- Mn3S2Te (P3m1), on the lattice of Cd3S2Te: HSE06 hybrid DFT max. atomic spin moment ms 4.570 Bohr magnetons
- Ba2Mn2CuO5 (Cmmm): PBE+U max. atomic spin moment ms 4.220 Bohr magnetons